{"formula": "single In adatom on clean InAs(110)", "xc": "r2SCAN+rVV10", "closest As separation at the energetically most favourable adsorption site [Å]": 3.04, "vertical distance above the outermost atom of the clean surface, at the minimum-energy site [Å]": 1.19, "Bader charge at the lowest-energy site [e]": 0.41, "absolute Hirshfeld spin moment of the adatom at its most stable site [μB]": 0.32}